Computed values

cubic C (Fd-3m), C vacancy in the core of the 30° partial dislocation of Shockley type, Burgers vector 1/6⟨112⟩, line along ⟨110⟩, glide plane (111), core structure: glide set, with its core atoms paired along the line, one defect per 10.1 Å of line by DFT (r2SCAN) -> distance r from the core center, most stable site, charge state -1 0.9 Å, Voronoi excess volume, before segregation, of its most favourable core site at charge -1 5.1 %
cubic Ir (Fm-3m), Si solute substituting for Ir at the 60° dislocation with Burgers vector 1/2⟨110⟩, b = 1/2⟨110⟩, line direction ⟨110⟩, slip plane (111), defect spacing of 8.1 Å along the line by DFT (PBEsol) -> lowest-energy site to core center distance 3.6 Å